Computed values

r²SCAN+SOC gives Zr2Pd2Ag2InAl [P-4m2] a density of states within about 0.2 eV of the Fermi level of 0.393 states/eV per atom.
HSE06 gives Cd4 Se1 Te5 Zn2 [#156] (+3% biaxial strain in the (0001) plane) a computed band gap of 1.30 eV.
MS-B86bl predicts that V5Pd [Cmmm] (-2.25% uniaxial strain along [001]) has a volume of 13.4 Å³ per atom.
PET-MAD-S 1.6 (machine-learned potential) predicts that BaRaCaSO6 [F-43m] has a shear modulus (Hill average) of 84.38 GPa, a Young's modulus (Hill average) of 207.5 GPa, an elastic constant C11 of 229.5 GPa, an elastic constant C12 of 77.29 GPa, an elastic constant C44 of 90.39 GPa and a Poisson's ratio (Hill average) of 0.230.
vdW-DF2 gives chalcopyrite ZGP a lowest optical phonon at the zone centre (negative if imaginary) of 92.45 cm⁻¹.
rVV10 predicts that SnBi2Te4 [R-3m] has a volume of 35.5 Å³ per atom.
HISS predicts that Zr3Cu intermetallic [#123] has a volume of 20.5 Å³ per atom.
r²SCAN gives C1 N2 Zr3 [#164] (on the lattice of Ti3CN2) a resistivity times mean free path, ρλ (along c) of 7.238 10⁻¹⁶ Ω m².
optB88-vdW predicts that ScZrIn6 intermetallic [#123] (remark: doubtful: it includes the strain energy of another functional's geometry) has an energy of formation of -0.22 eV per atom.
LDA predicts that TiRuNiAl intermetallic [#216] (remark: without LO-TO splitting) has a top optical phonon of 333 cm⁻¹.
PBEsol gives K3 Sb1 Te4 [#217] a lowest optical phonon at the zone centre (negative if imaginary) of 28.56 cm⁻¹.
SCAN predicts that Sc2GaAlN4 [I-4] has a mean electron mass of 1.82 electron masses.
PBEsol predicts that AuCu4Sb [F-43m] has an energy of formation of 0.04 eV per atom.
RPA@r²SCAN gives PtAu intermetallic [#59] an energy relative to the CuPt type structure of 34.21 meV/atom.
PBEsol predicts that Al3 Hf1 Ni1 Rh2 Ti2 [#38] has a volume of 15.0 Å³ per atom.
HSE06 gives Ag2 S1 Sn1 Te2 [#156] a volume of 24.4 Å³ per atom.